Computed values

formula & theory & remark & static dielectric constant \\
\hline
amorphous Hf$_{0.48}$Zr$_{0.29}$Si$_{0.16}$Al$_{0.07}$O$_{x}$ & r²SCAN & a learned potential made the glass & 16.1 \\
amorphous Si74H17N9 at 2.329 g/cm³ & r²SCAN & a learned potential made the glass & 15.9 \\
amorphous Ta$_{0.54}$Al$_{0.33}$Hf$_{0.13}$O$_{x}$ & r²SCAN & a learned potential made the glass & 14.8 \\
amorphous AlBO$_{x}$ (Al:B = 65:35) & r²SCAN & a learned potential made the glass & 6.78 \\